First-principles data

r2SCAN+rVV10//rev-vdW-DF2 gives additional Si adatom on Ru(0001) already carrying 12.6 Si atoms/nm² (supercell area of 1.59 nm²) (remark: the same calculation in rev-vdW-DF2 missed its lab check on clean surfaces; the layer has a lower arrangement that the search missed; the search may have missed a lower arrangement of the layer; the clean surface's cell may differ in width) a ΔΔE_ads vs. clean surface (positive = weaker binding) of 0.33 eV.